PBEsol+D3(BJ) run on Cl8FH3La4 (space group Imm2) (remark: doubtful: it includes the strain energy of another functional's geometry) finished: energy of mixing from LaHCl2 and LaFCl2 in the P63/mmc structure = 4.087 meV/atom